formula & space group & method & V$_{zz}$(Ti) [×10²¹ V/m²] & asymmetry parameter of the electric field gradient at Ti & magnitude of C$_Q$(Ti) [MHz] & highest NQR transition frequency for Ti [MHz] \\
\hline
TiF$_3$ & Cmmm, orthorhombic & r2SCAN+U & 9.80 & 0.04 & 58.5 & 12.5 \\